First-principles data

We ran PBEsol on Cu₂Ni₂RhCo (Pmm2) (2:2 superlattice) and found that its mean distance from Rh to its 12 nearest neighbours is 2.556 Å.